Calculated properties

We ran PBEsol ΔSCF on r2SCAN geometries on a vacancy–vacancy defect pair (V_O–V_Zn) in wurtzite zinc monoxide [#186] (charge 0, atom: Zn with 3 O at 1.89 to 1.90 Å, 2.4 Å from the defect) (remark: such values missed their lab check, which had only other elements) and found that its Zn 2p core-electron binding energy shift (ΔCEBE) relative to the pristine lattice is 0.99 eV.
When interstitial hydrogen in amorphous gallium zinc oxide (Ga:Zn = 5:1) (mean value over the sites) is calculated with HISS + transition-state theory with r2SCAN prefactors (remark: a learned potential made the glass; not checked against measurements), the log10 of the hop rate (s⁻¹) for the lowest-barrier jump of metal-bound H to form a hydroxyl, charge state -1, 100 °C is -5.5, the log10 of the hop rate (s⁻¹) for the lowest-barrier jump of metal-bound H to form a hydroxyl, charge state -1, 250 °C is -0.2 and the log10 of the hop rate (s⁻¹) for the lowest-barrier jump of metal-bound H to form a hydroxyl, charge state -1, 400 °C is 2.9.
When the homogeneous gas reaction in which CuCl and SiH2Cl2 swap ligands to yield CuH and SiHCl3 is calculated with transition-state theory with Eckart tunneling on ωB97M-V//ωB97X-D3(BJ) (remark: not checked against measurements), the log₁₀[k∞(100 °C)/(cm³ molec⁻¹ s⁻¹)] is -18.0, the log₁₀[k∞(200 °C)/(cm³ molec⁻¹ s⁻¹)] is -17.0, the log₁₀[k∞(300 °C)/(cm³ molec⁻¹ s⁻¹)] is -16.3 and the log₁₀[k∞(400 °C)/(cm³ molec⁻¹ s⁻¹)] is -15.8.
We ran optB88-vdW//rev-vdW-DF2 on the reaction SiH4* → SiH3* + H* on Rh(111) precovered with 1.9 acac per nm² (1.57 nm² cell, acac: acetylacetonate) (remark: the same calculation in rev-vdW-DF2 missed its lab check on clean surfaces' barriers; an adsorbed state may be short-lived; it may split as it lands; the saddle is mainly another motion than the bond's breaking) and found that its activation energy from the adsorbed reactant is 0.05 eV.
We ran HSE06 on N_O in amorphous In-Ga-Zn-O (In:Ga:Zn = 10:1:1) (O site with original O–In bond lengths of 2.09, 2.15, 2.26 and 2.42 Å, EF at the CBM, referenced to ½N2 and ½O2) (remark: a learned potential made the glass; not checked against measurements, and a related check on crystals missed; one site in one model; includes a lasting rearrangement of the glass) and found that its E^f (q = +1) is 4.78 eV.
When gaseous AuBr2⁺ (singlet, rearranged, cation of: gold dibromide) is calculated with r2SCAN-D4//ωB97X-D3(BJ) (remark: a ground state's spin is unsure; the ion may have a lower form), the relative electronic energy of the triplet (singlet = 0) is -0.63 eV.
When one He atom in SiO2 in a low-density amorphous state is calculated with r2SCAN+rVV10 (remark: not checked against measurements; the glass is a bond-switching model), the E_sol (most stable site, vs. free gas, < 0 if bound, median of 5 cells) is -0.04 eV and the E_sol + ΔZPE (lowest-energy site, free-gas reference, negative if bound, median of 5 cells) is -0.03 eV.
When an O vacancy (charge +1; the missing O was bonded to 1 Ga and 2 Zn; nearest metals Ga at 1.6 Å, Zn at 2.0 Å, Zn at 2.4 Å, Ga at 2.7 Å and Ga at 2.7 Å) in InGaZnO4 (amorphous, quench rate = 270 K/ps) is calculated with HSE06 on r2SCAN geometries (remark: not checked against measurements; a learned potential made the glass; this form is never the stable one in HSE06), the standard deviation σ of the entire In, Ga and H hyperfine pattern in ESR is 80.2 mT, the rms width of the whole ESR spectrum from In, Ga and H hyperfine coupling with the dominant nucleus omitted is 9.6 mT and the spin-density participation ratio normalised to a cell of about 170 atoms is 0.033.
When Al+Mo co-substituted ZrO2 with the tetragonal P42/nmc structure (cation-site fractions: 12.5% Al, 6.25% Mo) (fully relaxed, single Zr26Al4Mo2O64 SQS) is calculated with HSE06 (remark: not checked against measurements; the tetragonal cell is distorted, and is tetragonal only on average), the shortest lattice parameter of the pseudocubic cell is 5.031 Å, the intermediate pseudocubic lattice constant is 5.053 Å and the longest pseudocubic lattice parameter is 5.236 Å.
We ran rev-vdW-DF2 on solid Hf(C5H5)(NMe2)2Cl (hypothetical P21/c molecular crystal with 4 formula units in the primitive cell, packing taken from the Ti analog) (remark: this method missed its lab check on differences between like compounds; this functional's sublimation energies depend on the pseudopotentials) and found that its ΔE_sub (static, no vibrations) is 96.9 kJ/mol, its ΔH_sub(298 K) estimated as ΔE_static − 2RT is 91.9 kJ/mol, its energy cost of breaking up the lattice into free molecules without geometry relaxation is 102.5 kJ/mol and its energy of the gas-phase optimised molecule relative to the isolated molecule in its crystal conformation is -5.6 kJ/mol.
When interstitial hydrogen near the SiO2-on-Si0.5Ge0.5(001) interface, Si0.5Ge0.5 strained to Si (2.1 Å inside the Si0.5Ge0.5 from interface no. 1, bonded to 2 Si for the +1 charge state, to 1 Si for the -1 charge state) is calculated with TASK (remark: one site in one model; its depth differs with its charge; the same calculation in HSE06 missed its lab check), the +1/-1 CTL relative to the Si0.5Ge0.5 VBM is 0.11 eV.
When a freestanding [2-1-10]-oriented nanowire, 1.21 nm in diameter, of elemental ruthenium [#194] (23 atoms per unit cell, T = 300 K, transport along the wire axis) is calculated with r²SCAN (remark: not checked against measurements; magnetic here, unlike the bulk, perhaps spuriously; functionals differ widely on its moments; its moments gain little, and may vanish with more k-points), the ballistic conductance is 21.0 G₀, the ballistic conductance per unit cross-sectional area is 1.41 ×10¹⁵ S/m², the per-area ballistic conductance ratio (G/A)/(G/A)_bulk is 0.970, the conductivity normalised by its bulk value at the same constant τ is 0.596 and the ratio of majority-spin to total ballistic conductance is 50 %.
We ran DD-PBE0 on interstitial O2 in a-Ga2O3 (site: beside a void, form at q = 0: triplet O2, metal bonds: none on either O, EC − EF = 0 eV, reference: O2(g)) (remark: a learned potential made the glass; not checked against measurements, and a related check on crystals missed; without dispersion; one site in one model) and found that its E^f (q = 0) is 1.37 eV, its E^f (q = -1) is -0.19 eV and its E^f (q = -2) is -1.76 eV.
When the reaction CO* → C* + O* on Al-terminated Al3Ti(110) is calculated with harmonic transition-state theory on rev-vdW-DF2 (remark: this method missed its lab check on barriers), the log10 of the forward rate coefficient in s⁻¹ at 200 °C is 5.0, the log10 of the forward rate coefficient in s⁻¹ at 300 °C is 6.1, the log10 of the forward rate coefficient in s⁻¹ at 400 °C is 7.0, the log10(k_rev/s⁻¹) at 300 °C, per site at unit coverages is -3.4 and the log10 of the reaction probability per gas-surface collision at 300 °C is 0.0.
We ran r2SCAN+rVV10//rev-vdW-DF2 on the surface reaction Ta(CH3CH(CH2)CH3)Cl4(ads) + H(ads) → TaCl4(ads) + CH3CH(CH3)CH3(ads) on aluminum-terminated Al3Ta(110) (remark: this method puts whole depositions too far uphill; the program warned about an electronic state) and found that its energy of reaction with all species adsorbed separately is -1.54 eV.
When the reaction AlMe3 → C3H8Al* + H* (by C-H scission; AlMe3 = trimethylaluminium) at a full inhibitor layer of butanethiol (bound by BuSH → C4H9S* + ½ H2; 6.1 per nm²), less one molecule per cell, on clean copper (111) surface (1.48 nm² surface unit cell, gas-phase pressure of 10 Pa) is calculated with transition-state theory on optB88-vdW//r2SCAN+rVV10 (remark: not checked against measurements; an unconfirmed saddle; assumes that the H is carried off; with estimated vibrations), the log10 of the site-normalised net rate (s⁻¹) at 150 °C, parallel reactions not considered is -8.4, the log10 of the site-normalised net rate (s⁻¹) at 250 °C, parallel reactions not considered is -6.8 and the log10 of the site-normalised net rate (s⁻¹) at 350 °C, parallel reactions not considered is -5.8.
We ran r2SCAN+rVV10 on the surface obtained by adsorbing 10.0 HF per nm² on bare a-HfO2 (simulation cell with a 1.20 nm² cross-section parallel to the surface) (remark: a rebuilt layer, which a real surface needn't reach; one patch of a glass that a learned potential made) and found that its mean QTAIM (Bader) atomic charge in the starting surface, surface Hf subsequently bonded to 1 added F is 2.66 e, its post-modification mean Bader charge of surface Hf bound to 1 added F is 2.75 e, its starting mean length of the surviving Hf–O back bonds at surface Hf to which 1 added F will be bonded is 2.138 Å and its average backbond length to O after the modification for surface Hf bound to 1 of the added F (intact backbonds only) is 2.142 Å.
When the gas-phase dissociative ionization e⁻ + Rh(C5Me5)(CO)2 → Rh(CO)2 + C5Me5⁺ + 2 e⁻ is calculated with r2SCAN-D4//ωB97X-D3(BJ) (remark: not checked against measurements), the reaction threshold energy from thermochemistry at 0 K is 10.24 eV.
When removal of one neutral chlorine atom from gaseous WO2Cl⁻ to leave WO2⁻ is calculated with ωB97M-V//ωB97X-D3(BJ) (remark: not checked against measurements), the dissociation energy D_0 is 5.29 eV.
When V2CAs [P63/mmc] (r2SCAN structure) is calculated with PBEsol, the ρ₀λ product along a (constant mean free path approximation) is 12.6 ×10⁻¹⁶ Ω m², the c-axis ρ₀λ figure of merit in the constant-mean-free-path approximation is 8.56 ×10⁻¹⁶ Ω m² and the resistivity times electron mean free path (same λ for all states, from the directional mean of the conductivity) is 10.9 ×10⁻¹⁶ Ω m².
We ran HSE06 (relaxed in HSE06) on a substitutional chlorine impurity (Cl_O) in an amorphous oxide of Ga and Zn in the atomic ratio 1:1 (in place of an O atom that was bonded to Ga at 1.84 and 1.89 Å and Zn at 1.91 Å, Fermi level at the bottom of the conduction band, with 1/2 Cl2 and 1/2 O2 as references) (remark: a learned potential made the glass; not checked against measurements; one site in one model) and found that its E^f (q = +1) is 2.54 eV.
We ran r²SCAN on an O atom (bonded to 1 Ga and 3 Zn; 3.90 Å from the defect) at an O vacancy (charge +2; the missing O was bonded to 1 In and 2 Ga; nearest metals In at 1.8 Å, Ga at 2.1 Å, Ga at 2.9 Å, Zn at 3.2 Å and Ga at 3.3 Å) in a-InGaZnO (In:Ga:Zn = 1:2:1) (remark: not checked against measurements; a learned potential made the glass; without the cell's charged background, about 0.2 eV higher per unit of positive charge; with the core hole its sign may differ) and found that its initial-state O 1s core-level binding energy shift relative to the O average in the defect-free film is 0.24 eV and its initial-state O 1s core-level binding energy shift relative to the same atom in the defect-free structure is 0.08 eV.
When the ionizing electron–BH(OH2) collision in the gas phase that yields the BH cation, a neutral H2O fragment and 2 free electrons is calculated with B2GP-PLYP-D3(BJ)//ωB97X-D3(BJ) (remark: not checked against measurements; a structure keeps a stray imaginary mode; the neutral has a lower form), the reaction threshold energy from thermochemistry at 0 K is 9.82 eV.
When the decomposition of adsorbed SiIN(C(CH3)(NCH3))(CH3) to adsorbed N,N'-dimethylacetamidinate and adsorbed SiI over the Ni/Si-terminated (111) surface of NiSi (Me-amd: N,N'-dimethylacetamidinate) is calculated with optB88-vdW//rev-vdW-DF2 (remark: not checked against measurements), the energy of reaction with all species adsorbed separately is -0.82 eV.